DFT results

- Cr2FeSe4 (C2/m): r2SCAN+rVV10 magnetic moment per atom 0.00 μ_B/atom
- Cs3CuO2 (P42/mnm): r2SCAN meta-GGA magnetic moment per atom 0.00 μ_B/atom